Computed values

crystal	symmetry	case	theory	ΔE_F* (r2SCAN) [eV]
Ta4BeSi3As4	P-4m2	(001) surface	r²SCAN	-0.04
C18 Nb6 O2 Zr13	R-3m, rhombohedral	(0001) facet, slab: large	r²SCAN	0.82
Co1 Pt2	I4/mmm, tetragonal	(103) facet, slab: large	r²SCAN	-0.32
As1 Si1 Ta1	P4/nmm, tetragonal	(001) facet, slab: large	r²SCAN	-0.08
Mo3 Pd2	I4/mmm, tetragonal	(001) facet, slab: large	r²SCAN	-0.74
Al8 Ir5	Pm-3m, cubic	(110) facet, slab: large	r²SCAN	-2.22
Au2Hf3Zr4N6	R-3m	(0001) surface	r²SCAN	-0.05
zinc-blende CoN	-	(111) facet	r²SCAN	-0.50